r2SCAN run on KBa2SrRu2O9 (P63/mmc) finished: volume = 15.7 Å³/atom
r2SCAN run on Zr2InN (P63/mmc) finished: volume = 17.5 Å³/atom